| formula | symmetry | case | theory | remark | result |
|---|---|---|---|---|---|
| a free-standing (001) film of 6 cation layers cut from brookite (Pbca) TiO2 | - | indexed on a 9.2 × 5.4 × 5.1 Å cell, with 2 × (O added as a peroxide) on each face per 50 Å² cell | r²SCAN on r²SCAN+rVV10 geometries | not checked against measurements | E_surf (mean of both faces, relative to the crystal and free O2 at 0 K) 1.49 J/m2; adsorption energy per O atom as peroxide, relative to the bare film and O2 (negative if favorable) 0.531 eV; abs(E_vac(top face) − E_vac(bottom face)) 0.08 eV |
| t-HfO2 (100) slab in vacuum (P42/nmc, 8 cation layers) | - | indexing cell 3.6 Å × 3.6 Å × 5.2 Å, H2O uptake of 2 per 37 Å² per side | LDA on r²SCAN+rVV10 geometries | the same calculation in r2SCAN+rVV10 missed its lab check | E_surf (mean of both faces, relative to the crystal and free H2O at 0 K) 0.01 J/m2 |
| a free-standing (001) film of 6 cation layers cut from tetragonal (P42/nmc) Hf0.5Zr0.5O2 | - | indexed on a 3.6 × 3.6 × 5.2 Å cell, Hf and Zr in alternate planes, 2×1 cell, bare | r²SCAN on r²SCAN+rVV10 geometries | not checked against measurements; it may have no barrier to the lower form; only metastable | E_surf (mean of both faces) 1.43 J/m2; E_rel (reference: bulk monoclinic P21/c) 494.1 meV per cation; abs(E_vac(top face) − E_vac(bottom face)) 0.00 eV |
| nickel disilicide (NiSi2) | - | (112) facet, fluorite structure, unreconstructed, terrace ending in a whole Si-Ni-Si layer, vicinal to (111), lowest-energy edge termination in PBEsol at midway chemical potentials, whose least coordinated atom is Si with 5 neighbours, stoichiometric | LDA on rescaled PBEsol geometries | not checked against measurements | E_surf 1.59 J/m2 |
| unsupported 6-cation-layer (110) slab cleaved from ferroelectric o-ZrO2 (Pca21) | - | polar along c, both faces bare | LDA on r²SCAN+rVV10 geometries | not checked against measurements | E_surf (mean of both faces) 1.70 J/m2; E_rel (reference: bulk monoclinic P21/c) 698.9 meV per cation; relative energy of the parent bulk polymorph, referenced to bulk monoclinic P21/c 40.1 meV per cation; abs(E_vac(top face) − E_vac(bottom face)) 0.00 eV |
| tantalum trialuminide (Al3Ta) | I4/mmm, No. 139 | (213) facet, outer planes as cut: Al/Al/Ta/Al at depths of 0.0/0.4/0.7/1.1 Å, axes: 3.8 × 3.8 × 8.6 Å | r²SCAN+rVV10//rev-vdW-DF2 | not checked against measurements | E_surf (at mid-range chemical potentials) 2.14 J/m2 |
| freestanding GaN thin film with (0001) orientation and 2 cation layers derived from the wurtzite structure (P63mc) | - | (2×2) surface cell of 35 Å², F⁻ added to the positive face and H⁺ to the negative face, 3 of each | HSE06 on r²SCAN+rVV10 geometries | not checked against measurements | E_surf (mean of both faces, relative to the crystal and free HF at 0 K) 0.14 J/m2; total energy referenced to the bulk P63mc wurtzite crystal and isolated HF molecules (T = 0 K) 79.4 meV per cation |
| copper dialuminide (CuAl2) | I4/mcm, No. 140 | (310) facet, outer planes as cut: Cu2/Al/Al/Al at depths of 0.0/0.3/0.4/1.6 Å, axes: 6.0 × 6.0 × 4.9 Å | RPBE//rev-vdW-DF2 | not checked against measurements | E_surf (at mid-range chemical potentials) 1.34 J/m2 |
| pentamolybdenum trisilicide (Mo5Si3) | I4/mcm, No. 140 | (101) facet, outer planes as cut: Mo/Si/Mo/MoSi at depths of 0.0/0.4/0.6/0.8 Å, axes: 9.7 × 9.7 × 4.9 Å | optB88-vdW//rev-vdW-DF2 | not checked against measurements | E_surf 2.36 J/m2 |
| cobalt disilicide (CoSi2) | - | (113) facet, structure: fluorite (C1), reconstruction: none, vicinal to: (111), terrace termination: full Si-Co-Si layer, edge termination: second lowest in PBEsol energy at mid-range μ, least coordinated atom: Si (CN 5), composition: stoichiometric | DFT-PBEsol | not checked against measurements | E_surf 2.36 J/m2 |
| CuAl | C2/m | (100) surface, outer planes as cut: Cu/AlCu/Cu/Al at depths of 0.0/1.1/2.2/2.3 Å, axes: 12.1 × 4.1 × 6.9 Å | RPBE//rev-vdW-DF2 | not checked against measurements | E_surf (at mid-range chemical potentials) 1.69 J/m2 |
| free-standing (10-10) film of 2 cation layers cut from hexagonal (P-3m1) La2O3 | - | indexed with a = 3.9 Å, b = 3.9 Å, c = 6.1 Å, no adsorbates | PBEsol on r²SCAN+rVV10 geometries | not checked against measurements; it may have no barrier to the lower form; only metastable | E_surf (mean of both faces) 1.31 J/m2; energy relative to the bulk hexagonal (P-3m1) phase 975.3 meV per cation; abs(E_vac(top face) − E_vac(bottom face)) 0.00 eV |
| hafnium monosilicide (HfSi) | Pnma, No. 62 | (201) facet, outer planes as cut: HfSi/Si/Si/HfSi at depths of 0.0/0.6/0.9/1.6 Å, axes: 6.9 × 3.8 × 5.2 Å | r²SCAN+rVV10//rev-vdW-DF2 | not checked against measurements | E_surf (at mid-range chemical potentials) 2.96 J/m2 |
| isolated slab of 8 cation layers cleaved from bulk Fm-3m fluorite CeO2 parallel to (110) | - | each surface carrying 1 added H2O per 42 Å² | one-shot HSE06 on r²SCAN+rVV10 orbitals and geometries | the same calculation in r2SCAN+rVV10 missed its lab check | E_surf (mean of both faces, relative to the crystal and free H2O at 0 K) 0.74 J/m2; average adsorption energy E_ads per H2O molecule, referenced to the clean slab (negative if favourable) -1.097 eV |
| a free-standing (110) film of 4 cation layers cut from α-PbO2-type (Pbcn) SnO2 | - | indexed on a 4.7 × 5.7 × 5.2 Å cell, bare | r²SCAN+rVV10 | not checked against measurements | E_surf (mean of both faces) 1.72 J/m2; total energy referenced to the bulk rutile structure (space group P42/mnm) 560.9 meV per cation; ΔE_bulk of the parent crystal vs. rutile (P42/mnm) 41.3 meV per cation; abs(E_vac(top face) − E_vac(bottom face)) 0.01 eV |
| freestanding ZnO thin film with (10-10) orientation and 4 cation layers derived from the wurtzite structure (P63mc) | - | adsorbate-free | HSE06 on r²SCAN+rVV10 geometries | not checked against measurements | E_surf (mean of both faces) 1.01 J/m2; E − E_bulk(wurtzite, P63mc) 263.8 meV per cation; abs(E_vac(top face) − E_vac(bottom face)) 0.01 eV |